## wet chemical oxidation of the Ge-Si bond in SiGe (cluster model GeH2(SiH3)-SiH3) by aqueous H2O2, 3 further explicit waters, etchant at 1 mol/L, multistep oxidation
ωB97M-V/C-PCM//B3LYP-D4 results
remark: this method missed its lab check; in ωB97M-V/SMD it lies below a neighboring minimum, so is no barrier from that side
ΔG‡(TS1) relative to separated reactants (Si–O formation + 2 H transfers, 25 °C): 109.5 kJ mol⁻¹

## Ge-Ge bond cleavage in GeH2F-GeH3 (a cluster model of germanium) by OH⁻ in aqueous solution, 3 further explicit waters, etchant at 1 mol/L, associative path
LC-ωPBE-D3(BJ)/SMD//B3LYP-D4 results
remark: this method missed its lab check; no saddle was found, so a constrained structure stands in for it; in ωB97M-V/SMD it lies below a neighboring minimum, so is no barrier from that side
activation free energy from the separated reactants to the first transition state (Ge–O bond formation) at 25 °C: 30.8 kJ mol⁻¹

## the aqueous cleavage of the Si-O bond of Si(OH)3-OPO(OH)2 (a cluster model of phosphosilicate glass) by water, 3 further explicit waters, in pure water, associative path
r2SCAN-D4/SMD//B3LYP-D4 results
remark: this method missed its lab check; in ωB97M-V/SMD it lies below a neighboring minimum, so is no barrier from that side
activation free energy from the separated reactants to the first transition state (Si–O bond formation) at 25 °C: 7.8 kJ mol⁻¹

## wet chemical oxidation of the Ge-Si bond in SiGe (cluster model Ge(OH)2F-SiH3) by aqueous H2O2, 3 further explicit waters, etchant at 1 mol/L, multistep oxidation
PBE0-D3(BJ)/SMD//B3LYP-D4 results
remark: this method missed its lab check; no saddle was found, so a constrained structure stands in for it
activation free energy from the separated reactants to the first transition state (Si–O bond formation) at 25 °C: 33.2 kJ mol⁻¹

## the aqueous cleavage of the Ge-O bond of GeH2(SiH3)-OH (a cluster model of SiGe) by HF2⁻, 3 further explicit waters, etchant at 1 mol/L, associative path
ωB97M-V/C-PCM//B3LYP-D4 results
remark: this method missed its lab check; no saddle was found, so a constrained structure stands in for it
activation free energy from the separated reactants to the first transition state (Ge–F bond formation) at 25 °C: 60.5 kJ mol⁻¹
Gibbs free energy of TS3 (Ge-O bond cleavage) relative to the separated reactants at 25 °C: 34.9 kJ mol⁻¹

## oxidation of the SiGe model compound Si(GeH3)F2–H at the Si–H bond with HO2⁻ in aqueous solution, 3 further explicit waters, etchant at 1 mol/L, multistep oxidation
LC-ωPBE-D3(BJ)/SMD//B3LYP-D4 results
remark: this method missed its lab check; no saddle was found, so a constrained structure stands in for it
activation free energy from the separated reactants to the first transition state (Si–O bond formation) at 25 °C: 28.2 kJ mol⁻¹

## Si–O bond cleavage in SiF3-OSi(OH)F2 (a cluster model of SiO2) by H3PO4 in aqueous solution, 3 further explicit waters, etchant at 1 mol/L, associative path
PBE0-D3(BJ)/SMD//B3LYP-D4 results
remark: this method missed its lab check; the vibrations don't confirm a saddle
ΔG at 25 °C from the separated reactants to the first transition state (Si–O bond formation with hydrogen transfer): 26.5 kJ mol⁻¹

## aqueous oxidation of the Si-Si bond of Si(SiH3)(OH)2-SiH3 (a cluster model of silicon) by H2O2 with F⁻, 3 further explicit waters, etchant at 1 mol/L, its parts already together, multistep oxidation
ωB97M-V/C-PCM//B3LYP-D4 results
remark: this method missed its lab check; in ωB97M-V/SMD it lies below a neighboring minimum, so is no barrier from that side
ΔG at 25 °C from the separated reactants to the first transition state (Si–O bond formation with hydrogen transfer): 49.0 kJ mol⁻¹

## oxidation of the Si–Ge bond in the SiGe cluster model SiH2F-GeH3 by HO2⁻ in water, 3 further explicit waters, etchant at 1 mol/L, multistep oxidation
LC-ωPBE-D3(BJ)/SMD//B3LYP-D4 results
remark: this method missed its lab check; no saddle was found, so a constrained structure stands in for it; in ωB97M-V/SMD it lies below a neighboring minimum, so is no barrier from that side
activation free energy from the separated reactants to the first transition state (Si–O bond formation) at 25 °C: 14.1 kJ mol⁻¹

## OH⁻-induced cleavage in water of the Ge–Si bond in a Ge(OSiH3)(SiH3)2-SiH3 cluster representing SiGe below its native oxide layer, 3 further explicit waters, etchant at 1 mol/L, associative path
PBE0-D3(BJ)/SMD//B3LYP-D4 results
remark: this method missed its lab check; in ωB97M-V/SMD it lies below a neighboring minimum, so is no barrier from that side
ΔG at 25 °C from the separated reactants to the first transition state (Ge–O bond formation with hydrogen transfer): 31.9 kJ mol⁻¹

## Si-Si oxidation in the Si(OH)3-SiH3 silicon cluster model by H2O2(aq), 6 further explicit waters, etchant at 1 mol/L, multistep oxidation
LC-ωPBE-D3(BJ)/SMD//B3LYP-D4 results
remark: this method missed its lab check; in ωB97M-V/SMD it lies below a neighboring minimum, so is no barrier from that side
ΔG at 25 °C from the separated reactants to the first transition state (Si–O bond formation with hydrogen transfer): 71.2 kJ mol⁻¹

## Si–Ge bond cleavage in SiH2(OH)-GeH3 (a cluster model of SiGe) by HF in aqueous solution, 3 further explicit waters, etchant at 1 mol/L, associative path
r2SCAN-D4/SMD//B3LYP-D4 results
remark: this method missed its lab check; in ωB97M-V/SMD it lies below a neighboring minimum, so is no barrier from that side
ΔG‡(TS1) relative to separated reactants (Si–F formation + 2 H transfers, 25 °C): 46.9 kJ mol⁻¹
relative free energy of TS3 (2 H transfers, 25 °C, isolated reactants = 0): 34.2 kJ mol⁻¹

## hydrolytic cleavage of the silicon–germanium bond of the SiGe model compound SiH2(OH)-GeH3 by H2O in an aqueous medium, 3 further explicit waters, in pure water, associative path
PBE0-D3(BJ)/SMD//B3LYP-D4 results
remark: this method missed its lab check; in ωB97M-V/SMD it lies below a neighboring minimum, so is no barrier from that side
ΔG‡(TS1) relative to separated reactants (Si–O formation + 2 H transfers, 25 °C): 73.7 kJ mol⁻¹
ΔG_TS2 relative to the free reactants (Si-Ge breaking, T = 25 °C): 80.4 kJ mol⁻¹

## Ge(GeH3)2F-H oxidation at the Ge-H bond (Ge cluster model, oxidant: AcOOH, solvent: water), 3 further explicit waters, etchant at 1 mol/L, multistep oxidation
r2SCAN-D4/SMD//B3LYP-D4 results
remark: this method missed its lab check; no saddle was found, so a constrained structure stands in for it
activation free energy from the separated reactants to the first transition state (Ge–O bond formation) at 25 °C: 30.4 kJ mol⁻¹

## OH⁻-induced Si–C bond scission in SiF3–CH3 (low-k OSG cluster model) in aqueous solution, 4 further explicit waters, etchant at 1 mol/L, associative path
ωB97M-V/SMD//B3LYP-D4 results
remark: this method missed its lab check; in ωB97M-V/SMD it lies below a neighboring minimum, so is no barrier from that side
ΔG at 25 °C from the separated reactants to the first transition state (Si–O bond formation with hydrogen transfer): 31.8 kJ mol⁻¹

## Si-H cleavage by OH⁻(aq) in SiF3-H, 3 further explicit waters, etchant at 1 mol/L, associative path
ωB97M-V/SMD//B3LYP-D4 results
remark: this method missed its lab check; no saddle was found, so a constrained structure stands in for it
ΔG at 25 °C from the separated reactants to the first transition state (Si–O bond formation with hydrogen transfer): 32.2 kJ mol⁻¹

## aqueous Si-O scission with F⁻ as the etching species (SiF3-OSiF3 cluster for SiO2), 3 further explicit waters, etchant at 1 mol/L, associative path
r2SCAN-D4/SMD//B3LYP-D4 results
remark: this method missed its lab check; no saddle was found, so a constrained structure stands in for it
activation free energy from the separated reactants to the first transition state (Si–F bond formation) at 25 °C: 29.1 kJ mol⁻¹

## the aqueous oxidation of the Ge-Si bond of GeH(OH)2-SiH3 (a cluster model of SiGe) by H2O2, 3 further explicit waters, etchant at 1 mol/L, multistep oxidation
LC-ωPBE-D3(BJ)/SMD//B3LYP-D4 results
remark: this method missed its lab check; in ωB97M-V/SMD it lies below a neighboring minimum, so is no barrier from that side
ΔG‡(TS1) relative to separated reactants (Si–O formation + 2 H transfers, 25 °C): 81.9 kJ mol⁻¹

## the aqueous cleavage of the Si-O bond of Si(OH)2F-OSi(OH)3 (a cluster model of SiO2) by water (helped by F⁻), 3 further explicit waters, etchant at 1 mol/L, associative path
ωB97M-V/C-PCM//B3LYP-D4 results
remark: this method missed its lab check; in ωB97M-V/SMD it lies below a neighboring minimum, so is no barrier from that side
activation free energy from the separated reactants to the first transition state (Si–O bond formation) at 25 °C: 12.4 kJ mol⁻¹

## Si–C bond-breaking reaction of SiF3-CH2SiH3 (a cluster modeling SiC or SiCO) with OH⁻ in water, 3 further explicit waters, etchant at 1 mol/L, associative path
DLPNO-CCSD(T)/CBS//B3LYP-D4 plus ωB97M-V/SMD solvation results
remark: this method missed its lab check; no saddle was found, so a constrained structure stands in for it
ΔG at 25 °C from the separated reactants to the first transition state (Si–O bond formation with hydrogen transfer): 38.4 kJ mol⁻¹

## the aqueous cleavage of the Si-N bond of SiH3-NHSiH3 (a cluster model of hydrogen-rich nitride or polysilazane) by acid hydrolysis with H3O⁺, 3 further explicit waters, etchant at 1 mol/L, associative path
PBE0-D3(BJ)/SMD//B3LYP-D4 results
remark: this method missed its lab check; no saddle was found, so a constrained structure stands in for it
activation free energy from the separated reactants to the first transition state (Si–O bond formation) at 25 °C: 38.2 kJ mol⁻¹
free-energy change from the separated reactants to the second transition state (Si–N bond scission accompanied by hydrogen transfer) at 25 °C: 32.0 kJ mol⁻¹

## aqueous Si(OSiH3)2F-OSiH3 + H2O2 reaction (Si–O cleaved, etchant O–O bond preserved, SiO2 cluster model), 3 further explicit waters, etchant at 1 mol/L, associative path
ωB97M-V/C-PCM//B3LYP-D4 results
remark: this method missed its lab check; in ωB97M-V/SMD it lies below a neighboring minimum, so is no barrier from that side
ΔG at 25 °C from the separated reactants to the first transition state (Si–O bond formation with hydrogen transfer): 60.9 kJ mol⁻¹

## H3O⁺-assisted hydrolysis of Si(OSiH3)3–OH (a cluster mimicking SiO2) at the Si–O bond in water, 3 further explicit waters, etchant at 1 mol/L, associative path
r2SCAN-D4/SMD//B3LYP-D4 results
remark: this method missed its lab check; in ωB97M-V/SMD it lies below a neighboring minimum, so is no barrier from that side; probably too high, as the hydronium must stay beside the bond
activation free energy from the separated reactants to the first transition state (Si–O bond formation) at 25 °C: 74.6 kJ mol⁻¹

## aqueous Si(OSiH3)3-GeH3 + HO2⁻ reaction (oxidation at the Si–Ge bond, cluster model of SiGe under native oxide), 3 further explicit waters, etchant at 1 mol/L, multistep oxidation
r2SCAN-D4/SMD//B3LYP-D4 results
remark: this method missed its lab check; no saddle was found, so a constrained structure stands in for it
activation free energy from the separated reactants to the first transition state (Si–O bond formation) at 25 °C: 31.4 kJ mol⁻¹